DFT-r2SCAN predicts that PbTiO₃ (lead titanium oxide) (P2/c, no. 13) has an optical dielectric constant of 4.47, an ε_ion of 11.2, an optical refractive index of 2.11, a birefringence Δn of 0.177, a R (below E_g) of 0.128 and an electronic dipole polarizability of 10.9 Å³ per formula unit. As measured, PbTiO3 (P4mm) has an electronic permittivity of 6.25 and a refractive index of 2.668 (ceramic, at 633 nm). r2SCAN+U and HSE06 gives Lu₂V₂O₇ (P1, no. 1) a static dielectric constant of 25.3. r2SCAN + spin-orbit coupling gives Bi₄SnS₇ (P-3m1, no. 164) (remark: The undoped crystal's own electrons and holes change the coefficient by 10 μV/K or more up to 10¹⁸ per cm³ at 300 K, up to 10²⁰ at 600 K and up to 10²⁰ at 900 K, and the second set's often at heavier doping and lower temperature too. Those values, of which some even have their sign reversed, hang on the gap, and on giving electrons and holes the same relaxation time. r2SCAN usually makes a gap too narrow. HSE06 gives these bands a gap of 0.50 eV) a conductivity-to-relaxation-time ratio (undoped, a direction, 300 K) of 0.037 ×10¹⁸ per Ω m s, a conductivity-to-relaxation-time ratio (undoped, a direction, 600 K) of 1.1 ×10¹⁸ per Ω m s and a conductivity-to-relaxation-time ratio (undoped, a direction, 900 K) of 3.4 ×10¹⁸ per Ω m s. r2SCAN + spin-orbit coupling predicts that LiHoGe (P-62m, no. 189) (remark: The undoped crystal's own electrons and holes change the coefficient by 10 μV/K or more up to 10²⁰ per cm³ at 300 K, up to 10²⁰ at 600 K and up to 10²¹ at 900 K, and the second set's often at heavier doping and lower temperature too. Those values, of which some even have their sign reversed, hang on the overlap, and on giving electrons and holes the same relaxation time. r2SCAN can close a real gap. In the DFT code and without spin-orbit coupling, HSE06 gives these bands no gap) has an undoped thermopower at room temperature with ∇T along a of 8 uV/K, an undoped thermopower at 600 K with ∇T along a of 27 uV/K, an undoped thermopower at 900 K with ∇T along a of 42 uV/K, a Seebeck coefficient along c at zero doping and T = 300 K of -59 uV/K, a Seebeck coefficient along c at zero doping and T = 600 K of -59 uV/K and a Seebeck coefficient along c at zero doping and T = 900 K of -54 uV/K. PBEsol + spin-orbit coupling predicts that CaZnSn (P6₃mc, no. 186) has an electron-phonon resistivity at 300 K of 27.0 μΩ cm. r2SCAN + spin-orbit coupling gives electrons in beta-silicon triboride a maximum S²σ/τ at room temperature of 9.0 ×10¹⁰ W/(m K² s), a maximum S²σ/τ at 600 K of 21 ×10¹⁰ W/(m K² s) and a maximum S²σ/τ at 900 K of 31 ×10¹⁰ W/(m K² s). DFT-r2SCAN gives BaCuP (P-6m2, no. 187) (remark: without LO-TO splitting) a highest-frequency Γ mode without LO–TO splitting of 234 cm^-1. r2SCAN + spin-orbit coupling gives holes in CaLa₂S₂F₄ (I4/mmm, no. 139) an absolute Seebeck coefficient S(T = 300 K) at doping level N = 1e+18 cm⁻³ of 540 uV/K, an absolute Seebeck coefficient S(T = 300 K) at doping level N = 1e+19 cm⁻³ of 343 uV/K, an absolute Seebeck coefficient S(T = 300 K) at doping level N = 1e+20 cm⁻³ of 166 uV/K and an absolute Seebeck coefficient S(T = 300 K) at doping level N = 1e+21 cm⁻³ of 78 uV/K.